Computed values

At the r²SCAN level, ordered Hf$_{0.25}$Zr$_{0.5}$Ti$_{0.25}$N (No. 10) shows a unit-cell parameter a of 5.485 angstrom, a unit-cell parameter b of 3.177 angstrom, a unit cell dimension c of 5.519 angstrom, a theoretical density of 8.511 g/cm³, a mean nearest-neighbor separation of 2.223 angstrom and a β angle of the conventional unit cell of 109.5 deg.

At the PBE level, BaNi8As4 (I4/m) shows a unit-cell parameter a of 10.27 angstrom and a unit cell dimension c of 3.720 angstrom.